Simulation summary

NaLuF4 (I41/amd) | PBEsol, at 300 K with vibrations | V(300 K) from PBEsol including phonons 12.94 Å3/atom
Cu4Sc3Si4 (#71) | PBEsol, Reuss's bound at 300 K | PBEsol Reuss bulk modulus K_R at 300 K 125.6 GPa
Li2NiO2 (#71) | r²SCAN | formation energy from the elements -1.68 eV atom⁻¹
MgPtAu2O4 (P2/m) | r²SCAN | V/N 12.9 Å3/atom
Ni5Cu4Be3 (P4/mmm) | r²SCAN | net magnetization 0.00 μB/atom
URhGe (Pnma) | r²SCAN | net magnetization 0.00 μB/atom; vs measured: saturation moment per atom 0.13 μB
CaCO3·6H2O (C2/c) | r2SCAN+rVV10 | formation energy from the elements -1.38 eV atom⁻¹
ordered Ge1.5Si0.5I3 (#156) | r2SCAN+rVV10 | net magnetization 0.00 μB/atom
K2Pb2Se3 (I213) | r2SCAN+rVV10 | net magnetization 0.00 μB/atom
CoCs2F6Pd (#225), transition: Curie | r2SCAN linear response, mean field | Curie temperature T_C in the mean-field approximation (linear-response method) 540 K
Co2O6Sr3 (#44) | r2SCAN+U | calculated smallest direct gap 1.50 eV
SrCu3O4 (Pm-3n) | r²SCAN | calculated density 6.24 g/cm3 | energy above the lowest-energy combination of other phases 63 meV atom⁻¹ | cohesion energy 4.39 eV atom⁻¹
Co2Ge2La (#139) | r²SCAN | calculated density 7.70 g/cm3 | energy above the lowest-energy combination of other phases -19 meV atom⁻¹ | cohesion energy 4.77 eV atom⁻¹ | density of states at the Fermi energy 0.64 per eV per atom
FeInO6Zn3 (#160) | r2SCAN+U | formation energy from the elements -1.74 eV atom⁻¹
H4MnNi3 (#221) | r²SCAN | largest atom-resolved magnetic moment 3.13 Bohr magnetons | net magnetization 0.00 T | magnitude of the spin polarisation of the Fermi-level density of states 0.0 % | min(E_non-FM) − E_FM -58.2 meV per magnetic atom
HBO2 (metaboric acid) (#146) | r²SCAN | calculated density 2.46 g/cm3 | cohesion energy 5.49 eV atom⁻¹; vs measured: HBO2 (phase not stated): density 2.486 g/cm³
CCl2V2 (#164) | r2SCAN+rVV10 | formation energy from the elements -1.16 eV atom⁻¹
GeMnV (#59) | r²SCAN | calculated density 7.00 g/cm3 | energy above the lowest-energy combination of other phases 52 meV atom⁻¹ | cohesion energy 4.18 eV atom⁻¹ | density of states at the Fermi energy 0.56 per eV per atom
HfN2Zn (#186) | r2SCAN+rVV10 | calculated band gap E_g 2.41 eV
K4BaAs2 (P-4m2) | GGA-PBE | net magnetization 0.00 μB/atom
B2FLi3O4 (#2) | r²SCAN | calculated density 2.21 g/cm3 | energy above the lowest-energy combination of other phases 27 meV atom⁻¹ | cohesion energy 5.59 eV atom⁻¹
CaTiO3 (calcium titanium oxide) (#148) | r²SCAN | formation energy from the elements -3.40 eV atom⁻¹; vs measured: CaTiO3 (Pnma): formation enthalpy -1660.6 kJ/mol (298 K)
CrFe4O8 (#12) | r2SCAN+U | formation energy from the elements -1.68 eV atom⁻¹
PtBrCl (P-1) | HSE06+D3 | V/N 24.6 Å3/atom